Calculated properties

solid C20H28N8Si (SMILES Cc1cc(C)n([Si](n2nc(C)cc2C)(n2nc(C)cc2C)n2nc(C)cc2C)n1), molecular crystal, SG P-1, 4 f.u./primitive cell
functional: r2SCAN-D4//rev-vdW-DF2
remark: the same calculation in rev-vdW-DF2 missed its lab check on differences between like compounds
vibrationless sublimation energy Δ_subE at 0 K: 138.3 kJ/mol
molar enthalpy of sublimation at T = 298 K, taken as the electronic sublimation energy minus 2RT: 133.3 kJ/mol
D4 contribution to ΔE_sub (static): 94.4 kJ/mol

solid Ni(tmeda)(acac)2, molecular crystal, space group Pc, 2 formula units per primitive cell
functional: r2SCAN-D4//rev-vdW-DF2
remark: the same calculation in rev-vdW-DF2 missed its lab check on differences between like compounds
vibrationless sublimation energy Δ_subE at 0 K: 112.1 kJ/mol
molar enthalpy of sublimation at T = 298 K, taken as the electronic sublimation energy minus 2RT: 107.2 kJ/mol
D4 contribution to ΔE_sub (static): 77.3 kJ/mol

solid Pb(C6H12NS2)2 (C6H12NS2 has SMILES CCN(C(=S)[S-])C(C)C), molecular crystal, space group C2/c, 2 formula units per primitive cell
functional: PBE0-D4//rev-vdW-DF2
remark: the same calculation in rev-vdW-DF2 missed its lab check on differences between like compounds
vibrationless sublimation energy Δ_subE at 0 K: 161.6 kJ/mol
molar enthalpy of sublimation at T = 298 K, taken as the electronic sublimation energy minus 2RT: 156.7 kJ/mol
D4 contribution to ΔE_sub (static): 158.0 kJ/mol

solid Al(C10H18N3)H2 (C10H18N3 has SMILES CN(C)Cc1ccc(CN(C)C)[n-]1), molecular crystal, SG P21/c, 4 f.u./primitive cell
functional: r2SCAN-D4//rev-vdW-DF2
remark: the same calculation in rev-vdW-DF2 missed its lab check on differences between like compounds
vibrationless sublimation energy Δ_subE at 0 K: 94.5 kJ/mol
molar enthalpy of sublimation at T = 298 K, taken as the electronic sublimation energy minus 2RT: 89.5 kJ/mol
D4 contribution to ΔE_sub (static): 56.0 kJ/mol

solid Ru(C5H4SiMe3)2 (C5H4SiMe3 has SMILES C[Si](C)(C)c1cc[cH-]c1), hypothetical P21/c molecular crystal with 2 formula units in the primitive cell, packing taken from the Fe analog
functional: rev-vdW-DF2
remark: this method missed its lab check on differences between like compounds; this functional's sublimation energies depend on the pseudopotentials
vibrationless sublimation energy Δ_subE at 0 K: 125.8 kJ/mol
molar enthalpy of sublimation at T = 298 K, taken as the electronic sublimation energy minus 2RT: 120.8 kJ/mol
E_coh (relative to isolated molecules at the in-crystal geometry): 133.3 kJ/mol
monomer relaxation energy E(optimized) − E(crystal geometry): -7.5 kJ/mol

sublimation Zn2(S2CNEt2)4(s) → Zn2(S2CNEt2)4(g), molecular crystal, SG P21/c, 2 f.u./primitive cell
functional: rev-vdW-DF2
remark: this method missed its lab check on differences between like compounds; this functional's sublimation energies depend on the pseudopotentials
vibrationless sublimation energy Δ_subE at 0 K: 255.7 kJ/mol
ΔH_sub(298 K): 251.5 kJ/mol
E_coh (relative to isolated molecules at the in-crystal geometry): 268.8 kJ/mol
monomer relaxation energy E(optimized) − E(crystal geometry): -13.1 kJ/mol

sublimation 1/3 Cu3(C5HF6N2)3(s) → CuC5F6HN2(g) (C5HF6N2 has SMILES FC(F)(F)c1cc(C(F)(F)F)[n-]n1), molecular crystal, SG P-1, 2 f.u./primitive cell
functional: PBE0-D4//rev-vdW-DF2
remark: the same calculation in rev-vdW-DF2 missed its lab check on differences between like compounds
vibrationless sublimation energy Δ_subE at 0 K: 295.6 kJ/mol
ΔH_sub(298 K): 287.2 kJ/mol

sublimation Al2(C5H8N3)2(Me)4(s) → Al2(C5H8N3)2(Me)4(g) (C5H8N3 has SMILES C1CN2CC[N-]C2=N1), molecular crystal in P-1 with Z = 2 in the primitive cell, ordered approximant of a disordered structure
functional: r2SCAN-D4//rev-vdW-DF2
remark: the same calculation in rev-vdW-DF2 missed its lab check on differences between like compounds
vibrationless sublimation energy Δ_subE at 0 K: 140.3 kJ/mol
molar enthalpy of sublimation at T = 298 K, taken as the electronic sublimation energy minus 2RT: 135.4 kJ/mol
D4 contribution to ΔE_sub (static): 86.3 kJ/mol

solid W(C3H5N)(MeCN)Cl4 (C3H5N has SMILES C=CC[N-2]), molecular crystal, space group P21, 2 formula units per primitive cell, an ordered model of a disordered crystal
functional: PBE0-D4//rev-vdW-DF2
remark: the same calculation in rev-vdW-DF2 missed its lab check on differences between like compounds; a free molecule has an imaginary mode
vibrationless sublimation energy Δ_subE at 0 K: 137.5 kJ/mol
ΔH_sub(298 K): 133.3 kJ/mol
D4 contribution to ΔE_sub (static): 114.7 kJ/mol

sublimation 1/3 Sn3(Me)6S3(s) → SnC2H6S(g), crystalline molecular solid of P43212 symmetry, 4 formula units per primitive unit cell
functional: rev-vdW-DF2
remark: this method missed its lab check on differences between like compounds; this functional's sublimation energies depend on the pseudopotentials
vibrationless sublimation energy Δ_subE at 0 K: 206.2 kJ/mol
molar enthalpy of sublimation at T = 298 K, taken as the electronic sublimation energy minus 2RT: 201.2 kJ/mol

solid Zr(C16H22Si)Cl2 (C16H22Si has SMILES CC(C)(C)c1c[cH-]c([Si](C)(C)c2ccc[cH-]2)c1), molecular crystal in P21/c with Z = 4 in the primitive cell, ordered approximant of a disordered structure
functional: r2SCAN+rVV10//rev-vdW-DF2
remark: the same calculation in rev-vdW-DF2 missed its lab check on differences between like compounds
vibrationless sublimation energy Δ_subE at 0 K: 130.8 kJ/mol
molar enthalpy of sublimation at T = 298 K, taken as the electronic sublimation energy minus 2RT: 125.9 kJ/mol

solid Er(iPr-guan)3, molecular crystal, SG P-1, 2 f.u./primitive cell
functional: r2SCAN-D4//rev-vdW-DF2
remark: the same calculation in rev-vdW-DF2 missed its lab check on differences between like compounds
vibrationless sublimation energy Δ_subE at 0 K: 131.6 kJ/mol
molar enthalpy of sublimation at T = 298 K, taken as the electronic sublimation energy minus 2RT: 126.7 kJ/mol
D4 contribution to ΔE_sub (static): 99.7 kJ/mol

sublimation 1/2 Ga2(C5H8N3)2(Me)4(s) → GaC7H14N3(g) (C5H8N3 has SMILES C1CN2CC[N-]C2=N1), molecular crystal, SG P-1, 2 f.u./primitive cell, hypothetical packing from the Al analog, disordered structure modeled as ordered
functional: r2SCAN-D4//rev-vdW-DF2
remark: the same calculation in rev-vdW-DF2 missed its lab check on differences between like compounds
vibrationless sublimation energy Δ_subE at 0 K: 197.4 kJ/mol
molar enthalpy of sublimation at T = 298 K, taken as the electronic sublimation energy minus 2RT: 192.5 kJ/mol

solid Mo(C5H4tBu)2H2, molecular crystal, SG P-1, 2 f.u./primitive cell
functional: PBE0-D4//rev-vdW-DF2
remark: the same calculation in rev-vdW-DF2 missed its lab check on differences between like compounds
vibrationless sublimation energy Δ_subE at 0 K: 103.5 kJ/mol
molar enthalpy of sublimation at T = 298 K, taken as the electronic sublimation energy minus 2RT: 98.6 kJ/mol
D4 contribution to ΔE_sub (static): 117.8 kJ/mol

solid Ru(C5Me5)(CO)2Cl, molecular crystal, SG P21/c, 4 f.u./primitive cell
functional: r2SCAN-D4//rev-vdW-DF2
remark: the same calculation in rev-vdW-DF2 missed its lab check on differences between like compounds
vibrationless sublimation energy Δ_subE at 0 K: 107.8 kJ/mol
molar enthalpy of sublimation at T = 298 K, taken as the electronic sublimation energy minus 2RT: 102.8 kJ/mol
D4 contribution to ΔE_sub (static): 55.4 kJ/mol

sublimation 1/2 Rh2(C8H10F3N2)4(s) → RhC16F6H20N4(g) (C8H10F3N2 has SMILES CC(C)(C)c1cc(C(F)(F)F)[n-]n1), molecular crystal in I41/a with Z = 2 in the primitive cell, ordered approximant of a disordered structure
functional: rev-vdW-DF2
remark: this method missed its lab check on differences between like compounds; this functional's sublimation energies depend on the pseudopotentials
vibrationless sublimation energy Δ_subE at 0 K: 354.6 kJ/mol
molar enthalpy of sublimation at T = 298 K, taken as the electronic sublimation energy minus 2RT: 349.6 kJ/mol